{"formula": "Cu4Hg2Si2S4Te3Se", "sg": "P1", "xc": "PBEsol", "formation energy [eV/atom]": -0.25}
{"formula": "hexagonal Sn2GeSi", "sg": "P-6m2", "case": "In_{Si}, 1/8 substitution", "xc": "BEEF-vdW", "remark": "doubtful: it includes the strain energy of another functional's geometry", "substitution energy [eV]": 0.39}
{"formula": "orthorhombic Ga2Pd8Ge", "sg": "Immm", "xc": "PBEsol", "bulk modulus [GPa]": 175}
{"formula": "Ti5GaSb2", "sg": "I4/mcm", "case": "neutral Sb vacancy, 32-atom cell", "xc": "HSE06", "density of states within about 0.4 eV of the Fermi level [states/eV per atom]": 0.567}